Within r²SCAN+rVV10, the antifluorite diiridium phosphide (111) surface (16.1-Å-thick slab) (remark: doubtful) is found to have a density of states within about 0.2 eV of the Fermi level of 0.292 states/eV per atom. TiTaSi2 (titanium tantalum silicide) [P-6m2] was studied in vdW-DF-cx, where its density of states within about 0.2 eV of the Fermi level equals 0.414 states/eV per atom and its mean Fermi velocity equals 6.641 10⁵ m/s. AuCu3-type YIn3 [Pm-3m] was studied in r²SCAN+rVV10 (remark: doubtful), where its density of states within about 0.2 eV of the Fermi level equals 0.449 states/eV per atom and its mean Fermi velocity equals 6.704 10⁵ m/s. TaWN2 [P3m1] was studied in r2SCAN, where its density of states within about 0.2 eV of the Fermi level equals 0.741 states/eV per atom and its mean Fermi velocity equals 2.751 10⁵ m/s. The (110) surface of Ti2CoAl3 [P4mm] (4.1 Å film) was studied in r2SCAN, where its density of states within about 0.2 eV of the Fermi level equals 1.042 states/eV per atom. Within PBEsol, the (010) surface of Ir-In compound IrIn2 [Fddd] (5.0-Å-thick slab) is found to have a density of states within about 0.2 eV of the Fermi level of 0.545 states/eV per atom. the Al2CS (11-20) surface [R3m] (8.5-Å-thick slab) was studied in r2SCAN, where its density of states within about 0.2 eV of the Fermi level equals 0.234 states/eV per atom. the fcc gold (111) surface (16.5-Å-thick slab) was studied in WC, where its density of states within about 0.2 eV of the Fermi level equals 0.305 states/eV per atom. The (100) surface of ZrCuSi2 (zirconium copper silicide) [P4/nmm] (5.5-Å-thick slab) was studied in RPBE, where its density of states within about 0.2 eV of the Fermi level equals 0.531 states/eV per atom. Within PBE+D3(BJ), a two-dimensional crystal of 2H-tantalum disulfide [P63/mmc] (layer count 3) is found to have a density of states within about 0.2 eV of the Fermi level of 0.735 states/eV per atom. The (100) surface of TiW4 [C2/m] (19.4 Å film) was studied in PBE, where its density of states within about 0.2 eV of the Fermi level equals 0.780 states/eV per atom. The (101) surface of Mo-Co compound Mo2Co [I4/mcm] (3.7-Å-thick slab) was studied in PBEsol, where its density of states within about 0.2 eV of the Fermi level equals 1.580 states/eV per atom.